Simulation summary

Calculations on ScZrV2O6 (P1, No. 1) with r²SCAN+U yield an elastic stiffness constant C44 of 94.0 GPa, an elastic stiffness constant C55 of 89.4 GPa, an elastic stiffness constant C66 of 73.1 GPa, an elastic stiffness constant C14 of -5.4 GPa, an elastic stiffness constant C15 of 0.1 GPa and an elastic stiffness constant C16 of -3.4 GPa.

With r²SCAN, we obtain for Y2IrCuC (P4/mmm, No. 123) a plasma energy ħω_p of 3.92 eV, an rms Fermi velocity ⟨v_F²⟩^(1/2) of 6.32 ×10⁵ m/s, a ρ_0λ product of 20.8 ×10⁻¹⁶ Ω m², a lowest plasma frequency ω_p of 3.86 eV, a maximum plasma energy ħω_p of 4.04 eV and a resistivity–mean free path product along the best axis of 19.4 ×10⁻¹⁶ Ω m².